* hexagonal LaSb₂As₃ [P6̄m2]: LDA formation energy per atom -0.33 eV/atom
* trigonal NbMoS₃Se [P3m1]: LDA (remark: doubtful: it includes the strain energy of another functional's geometry) formation energy per atom -1.07 eV/atom
* trigonal EuRuIrP₂ [P3₂21]: PBE+U formation energy per atom -0.88 eV/atom
* tetragonal RhNiAl₂ [P4/mmm]: AM05 (remark: doubtful: it includes the strain energy of another functional's geometry) formation energy per atom -0.86 eV/atom
* orthorhombic PdCuSn₈ [C222]: GGA-PBE (remark: doubtful: it includes the strain energy of another functional's geometry) formation energy per atom -0.10 eV/atom
* TiGeO4 [Pmn21]: GGA-PBE formation energy per atom -2.25 eV/atom
* tetragonal SrCuGaP₂ [I4̄m2]: TPSS formation energy per atom -0.58 eV/atom
* NbAs2 [I4/mmm]: PET-OMat-S (machine-learned potential) (remark: doubtful: it includes the strain energy of another functional's geometry) formation energy per atom -0.35 eV/atom
* monoclinic Sc₂InGaN₄ [P2/m]: GGA-PBE formation energy per atom -0.82 eV/atom
* monoclinic TaNbW₂ [C2/m], C2/m site ordering, fraction of unlike pairs = 67%: LDA (remark: doubtful: it includes the strain energy of another functional's geometry) formation energy per atom -0.07 eV/atom
* TaNi3Cu3Ga [Pmmm]: MACE-MPA-0 (machine-learned potential) formation energy per atom -0.10 eV/atom
* Ti3Ag5 [P4/mmm]: GGA-PBE (remark: doubtful: it includes the strain energy of another functional's geometry) formation energy per atom 0.09 eV/atom
* trigonal RuIr₂Co₃ [P3m1]: MACE-MPA-0 (machine-learned potential) formation energy per atom 0.08 eV/atom
* VN [P63/mmc]: WC (remark: doubtful: it includes the strain energy of another functional's geometry) formation energy per atom -1.19 eV/atom; vs measured: VN (Fm-3m): formation enthalpy -217.2 kJ/mol (298 K)
* hexagonal Mn₃Fe₃Cd₂ [P6̄m2]: GGA-PBEsol formation energy per atom 0.37 eV/atom
* CoZnO2 [P3m1]: r²SCAN (remark: not the ground state; doubtful: it includes the strain energy of another functional's geometry) formation energy per atom -1.35 eV/atom
* rhombohedral InBN₂ [R3m]: revPBE (remark: doubtful: it includes the strain energy of another functional's geometry) formation energy per atom 0.33 eV/atom
* orthorhombic Si₇C₄Ge₃ [Imm2]: GGA-PBE (remark: doubtful: it includes the strain energy of another functional's geometry) formation energy per atom 0.27 eV/atom
* TaSiC2 [P3m1]: RPBE formation energy per atom -0.01 eV/atom
* cubic PbZrO3 [Pm-3m]: GGA-PBE formation energy per atom -2.41 eV/atom
* monoclinic Ir₂Au₂Ga₃Sn₃ [Pm]: LDA formation energy per atom -0.22 eV/atom
* rhombohedral CaGa₂P₂ [R3̄m]: GGA-PBE formation energy per atom -0.69 eV/atom
* AgCu2Sb [P3m1]: PBE+D3(BJ) (remark: doubtful: it includes the strain energy of another functional's geometry) formation energy per atom 0.18 eV/atom
* tetragonal SnSi₂Ge₃ [I4̄m2]: GGA-PBEsol formation energy per atom 0.06 eV/atom
* hexagonal FeSbS₄ [P6̄m2]: PBE+D3(BJ) formation energy per atom -0.12 eV/atom
* rhombohedral AuBiNCl [R3m]: LDA formation energy per atom 0.22 eV/atom
* trigonal RhNi₂Al₃ [P3̄m1]: SevenNet-l3i5 (machine-learned potential) formation energy per atom -0.81 eV/atom
* trigonal GeSSe [P3m1]: PBE+D3(BJ) formation energy per atom -0.24 eV/atom
* hexagonal RuWCN [P6̄m2]: LAK (remark: doubtful: it includes the strain energy of another functional's geometry) formation energy per atom 0.40 eV/atom
* orthorhombic Ta₄Si₃Ge [Pmmm]: r²SCAN formation energy per atom -0.18 eV/atom
* monoclinic Ni₄Si₃Ge [Pm]: GGA-PBE formation energy per atom -0.45 eV/atom
* monoclinic yttrium niobate [P2/c]: WC (remark: doubtful: it includes the strain energy of another functional's geometry) formation energy per atom -3.44 eV/atom